Formula, Symmetry, Case, Functional, Remark, Top optical phonon [cm⁻¹]
GeSi2, "Imma, No. 74", at a pressure of 1.5 GPa, DFT (PBEsol), without LO-TO splitting, 505